Simulation summary

Mn2Au3 in I4/mmm, (001) biaxial strain, ε∥ = +3%, ε⊥ = 0 by DFT-PBEsol => magnetic moment per atom 1.64 μ_B/atom
CaCePd2As2 in Pmma by DFT-r2SCAN => magnetic moment per atom 0.11 μ_B/atom
Fe2CoPd9 in P4/mmm, +6.75% [001]/[100] shear strain by DFT-r2SCAN => magnetic moment per atom 1.00 μ_B/atom
IrSi4O10 in P4/ncc by HSE06+D3 => magnetic moment per atom 0.20 μ_B/atom
Sr2HfRuO6 in C2/m, at a pressure of 10 GPa by PBEsol+SOC => magnetic moment per atom 0.20 μ_B/atom
VTi2Si2C5 in P3m1 by SOGGA11 => magnetic moment per atom 0.00 μ_B/atom
Mo2HfVN4 in R3m by DFT-r2SCAN => magnetic moment per atom 0.11 μ_B/atom
hexagonal dirubidium hexafluoromanganate, ferromagnetic (0001) planes stacked antiferromagnetically by DFT-r2SCAN => magnetic moment per atom 0.00 μ_B/atom